Simulation summary

Formula; Case; Method; Shortest Mn-Al distance from the solute [Å]; Shortest Mn-Ru distance from the solute [Å]; Bader charge of the Mn solute [e]; Hirshfeld magnetic moment of the Mn solute [μB]; Voronoi volume of the Mn solute [Å³]
substitutional Mn on the Ru sublattice at the Σ7 (321)/[-111] STGB in CsCl-type RuAl; preferred segregation site, areal solute density 1/1.00 nm⁻²; r2SCAN meta-GGA; 2.52; 2.63; -0.17; 3.37; 13.2